Computed values

We ran r2SCAN+rVV10 on a surface W atom (bonded to 2 O and 10 W, and to O of the adsorbate; 1.1 Å below the adsorbate-free surface's top heavy atom) beside the adsorbed product of the step MeOH → OMe* + H* (MeOH dissociates at a bond to H) on O-covered W(110) (0.50 ML, threefold sites, 2×1) (coverage = 0.88/nm2) (remark: the product may have lower forms) and found that its shortest bond length W-O is 2.03 Å, its longest bond length W-O is 2.09 Å, its shortest bond length W-W is 2.69 Å, its longest bond length W-W is 3.17 Å and its bond length W-O (to the adsorbate) is 2.23 Å.